Calculated properties

When rhombohedral Co5 Ni2 Pd1 in R3m (at a pressure of 5 GPa) is calculated with PBEsol, the magnetic moment is 1.22 μ_B/atom. When monoclinic Mg2 Se5 Te1 Zn4 in Cm is calculated with PBEsol, the directional harmonic mean hole mass ⟨1/mh*⟩⁻¹ is 0.316 m₀. We ran LDA (VWN) on CaNiO2 in P4/mmm and found that its calculated energy gap is 0.00 eV. When trigonal Ag3 Au3 In5 Pt1 in P3m1 is calculated with PET-OMat-S (machine-learned potential), the enthalpy of formation is -0.06 eV per atom.